Computed values

1. gaseous Ta(OMe)2, name: dimethoxotantalum: G0W0@ωB97X-D3(BJ)//ωB97X-D3(BJ) (remark: not checked against measurements; a ground state's spin is unsure) ionisation energy of occupied level 1, counted from the highest, degenerate levels grouped 6.5 eV, ionisation energy of occupied level 2, counted from the highest, degenerate levels grouped 7.1 eV, ionisation energy of occupied level 3, counted from the highest, degenerate levels grouped 7.3 eV, ionisation energy of occupied level 4, counted from the highest, degenerate levels grouped 10.9 eV, ionisation energy of occupied level 5, counted from the highest, degenerate levels grouped 11.7 eV, ionisation energy of occupied level 6, counted from the highest, degenerate levels grouped 14.9 eV
2. the reaction Rh(cyclo[C(CH2)CHCHCHCH])(chd)* → Rh(chd)* + cyclo[C(CH2)CHCHCHCH]* on Rh(100), chd: 1,3-cyclohexadiene: harmonic transition-state theory on r2SCAN+rVV10//rev-vdW-DF2 (remark: the same calculation in rev-vdW-DF2 missed its lab check on barriers) common logarithm of the rate constant of the back reaction in s⁻¹ per site, at 300 °C and unit coverages 10.2
3. bare (110)-oriented copper surface, ordered monolayer of the thiol C18H38S (R-SH → RS* + ½ H2, R = octadecyl), molecular coverage 5.58 nm⁻², 1 per periodic cell: BEEF-vdW on rev-vdW-DF2 geometries (remark: not checked against measurements) φ (uncoated substrate) 4.65 eV
4. a-InGaZnO<sub>4</sub> terminated by OH at an areal density of 6.9 nm⁻², band of the bend of OH bonded to In and Zn (the lower in wavenumber of 2 such; one mode per cell) at the reacting site before the step O-H* + AlMe3 → O-AlMe2* + CH4, cell covering 1.2 square nanometres: DFT-PBEsol (remark: such values missed their lab check in r2SCAN+rVV10; one small patch, and a learned potential made the glass; less sure, as it couples to atoms that were held) harmonic frequency 680 cm^-1
5. freestanding TiO<sub>2</sub> thin film with (110) surfaces and 4 cation layers derived from the orthorhombic α-PbO<sub>2</sub>-type structure (Pbcn), hkl in the 4.5 × 5.5 × 4.9 Å cell setting, 2 HF/35 Å² adsorbed on each face: one-shot HSE06 on r2SCAN+rVV10 orbitals and geometries (remark: not checked against measurements; these methods wrongly put other TiO2 phases below rutile) E − E(bulk P42/mnm rutile + free HF) at 0 K -144.9 meV per cation, energy of the bulk counterpart above bulk rutile (P42/mnm) -8.7 meV per cation
6. ordered Hf<sub>0.5</sub>Zr<sub>0.5</sub>O<sub>2</sub> (space group Pc, no. 7), chromium on the hafnium site, polar orthorhombic phase, Hf and Zr in alternate (001) planes, charge 0, spin 1, about C1 symmetry, nucleus: Zr with 7 O at 2.04 to 2.33 Å, 3.34 Å from the atom with the most spin: DFT-HSE06 (remark: hardly checked against measurements for such a metal; the isotropic part is numerically unsure by about 3 MHz; the isotropic part lacks core polarization) smallest-magnitude principal value of the ⁹¹Zr hyperfine tensor -3.88 MHz, ⁹¹Zr principal hyperfine coupling constant of intermediate magnitude -4.21 MHz, A(⁹¹Zr) principal value (largest in magnitude) -5.64 MHz
7. an adlayer of SiF on Si/Ti-terminated Ti5Si3(0001), 1.44 nm² cell: RPBE//rev-vdW-DF2 (remark: not checked against measurements; the program warned about an electronic state) average formation energy ΔE<sub>form</sub> per adsorbed species at 0.7 adsorbates/nm², with gaseous HF, SiH<sub>4</sub> and H<sub>2</sub> as references -1.31 eV, average formation energy ΔE<sub>form</sub> per adsorbed species at 4.2 adsorbates/nm², with gaseous HF, SiH<sub>4</sub> and H<sub>2</sub> as references -1.55 eV, average formation energy ΔE<sub>form</sub> per adsorbed species at 5.6 adsorbates/nm², with gaseous HF, SiH<sub>4</sub> and H<sub>2</sub> as references -1.43 eV, average formation energy ΔE<sub>form</sub> per adsorbed species at 6.3 adsorbates/nm², with gaseous HF, SiH<sub>4</sub> and H<sub>2</sub> as references -1.37 eV, average formation energy ΔE<sub>form</sub> per adsorbed species at 8.3 adsorbates/nm², with gaseous HF, SiH<sub>4</sub> and H<sub>2</sub> as references -1.10 eV
8. ScAl (space group Pm-3m), S migration by the interstitial mechanism, under 1 bar of S2, as if the solution stayed dilute and no compound formed: r2SCAN+rVV10 + harmonic transition-state theory on rescaled r2SCAN geometries and vibrations (remark: not checked against measurements; the whole cell distorts at a saddle, so it may depend much on the cell's size; beyond the dilute limit, so only a formal value) log10 permeability in atoms/(m·s) at 100 °C 18.7, log10 permeability in atoms/(m·s) at 400 °C 18.2, log10 permeability in atoms/(m·s) at 800 °C 18.1